First-principles data

[PBE] Au₄In₃Sn [No. 25], -1.2% uniaxial strain along [001]: lattice constant a = 3.822 Å, lattice constant b = 4.350 Å, lattice constant c = 10.61 Å, density = 11.78 g/cm³, mean distance to the nearest neighbour = 2.821 Å, shortest distance from Au to its first shell of neighbours = 2.811 Å
[r²SCAN] HfSn3S8 [Cmmm], at 1.5 GPa: lattice constant a = 9.287 Å, lattice constant b = 12.81 Å, lattice constant c = 4.527 Å, density = 4.877 g/cm³, mean distance to the nearest neighbour = 2.535 Å
[PBE] WAg [No. 65]: lattice constant a = 2.991 Å, lattice constant b = 4.507 Å, lattice constant c = 4.999 Å, density = 14.38 g/cm³, mean distance to the nearest neighbour = 2.705 Å
[PBE+U] Ag₂MnTiF₈ [No. 82]: lattice constant a = 5.563 Å, lattice constant c = 10.92 Å
[PBEsol] LaBiIn₂O₆ [No. 164]: lattice constant a = 3.772 Å, lattice constant c = 12.44 Å, density = 7.296 g/cm³, mean distance to the nearest neighbour = 2.170 Å
[PBE] InGa₂AlO₆ [No. 146], -1% uniaxial strain along [0001]: lattice constant a = 5.129 Å, lattice constant c = 13.61 Å, density = 6.061 g/cm³, mean distance to the nearest neighbour = 1.948 Å, shortest distance from O to its first shell of neighbours = 1.890 Å, longest distance from O to its first shell of neighbours = 2.128 Å
[PBEsol] Zr2NbRu3Si3 [Amm2]: lattice constant a = 3.675 Å, lattice constant b = 11.22 Å, lattice constant c = 6.631 Å, density = 8.052 g/cm³, mean distance to the nearest neighbour = 2.536 Å, shortest distance from Zr to its first shell of neighbours = 2.721 Å
[PBE] Sr₂ZrTiO₆ [No. 123]: lattice constant a = 5.725 Å, lattice constant c = 4.085 Å, density = 5.089 g/cm³, mean distance to the nearest neighbour = 2.166 Å, shortest distance from O to its first shell of neighbours = 1.961 Å, longest distance from O to its first shell of neighbours = 2.087 Å
[PBE] NbO₂ [No. 141], at 3 GPa: lattice constant a = 4.022 Å, lattice constant c = 8.775 Å, density = 5.843 g/cm³, mean distance to the nearest neighbour = 2.012 Å, shortest distance from Nb to its first shell of neighbours = 2.012 Å, longest distance from Nb to its first shell of neighbours = 2.153 Å; vs lab value: NbO2 (tetragonal, I41/a) at ambient pressure: density 5.9 g/cm³ (theoretical density)
[PBE] RuNi₃Ge₂Si₂ [No. 6]: lattice constant a = 5.538 Å, lattice constant b = 3.155 Å, lattice constant c = 6.120 Å, density = 7.432 g/cm³, mean distance to the nearest neighbour = 2.351 Å, β of the conventional cell = 90.58 °
[PBE] Mg5Fe2Ge5 [Cmcm]: lattice constant a = 5.492 Å, lattice constant b = 13.20 Å, lattice constant c = 12.03 Å
[PBE] TaWTe8 [P422], -1.5% uniaxial strain along [001]: lattice constant a = 6.631 Å, lattice constant c = 6.767 Å, density = 7.731 g/cm³, mean distance to the nearest neighbour = 2.843 Å, shortest distance from Ta to its first shell of neighbours = 2.882 Å, longest distance from Ta to its first shell of neighbours = 2.882 Å